PBE predicts that the (100) surface of LaY3P4 in I4/mmm (14.4 Å film) has a mean distance to the nearest neighbour of 2.827 Å, a distance between the film's outermost nuclei of 11.74 Å and a shortest distance between two atoms of 2.750 Å.
PBEsol gives the (001) facet of rutile-type IrO2 (7.9 Å film) a mean distance to the nearest neighbour of 1.925 Å, a distance between the film's outermost nuclei of 6.345 Å and a shortest distance between two atoms of 1.891 Å.